Calculated properties

(0001) face of 4H-SiC with each surface silicon capped by a single OH group, band of the Si-O stretch of O bonded to Hf and Si (one mode per cell) at the reacting site after the step O-H* + Hf(NMe2)4 → O-Hf(NMe2)3* + HNMe2, 1.0 nm² cell by rev-vdW-DF2 (remark: an idealized termination; the product may have lower forms) -> average length of the bonds undergoing the stretching vibration 1.622 Å